Within r2SCAN+rVV10, hexagonal NbN(10-10) on an orthorhombic KNbO3(010) substrate, coincidence cell 3 (remark: this method failed a lab check: work of separation) is found to have a work of separation W_sep of 0.790 J m-2. C2/m TaSb2(001) on Pnma Cr3C(010) was studied in r2SCAN+rVV10, where its work of separation W_sep equals 4.48 J m-2, its minimum atom–atom distance between film and substrate equals 2.38 Å and its ΔΦ (TaSb2 relative to Cr3C) equals -0.903 eV. an Ag(001) coating on YTaO4(010) (M′-fergusonite structure) was studied in r2SCAN+rVV10 (remark: this method failed a lab check: a work of adhesion's change between two substrates), where its work of separation W_sep equals 0.550 J m-2, its adhesion work (no more than twice the surface energy of the metal) equals 0.553 J m-2 and its wetting angle equals 125 deg. trigonal SrMg2Sb2(0001) on a tetragonal LaSF(001) substrate was studied in r2SCAN+rVV10, where its work of separation W_sep equals 0.712 J m-2, its minimum atom–atom distance between film and substrate equals 2.49 Å and its interface dipole potential equals -0.357 eV.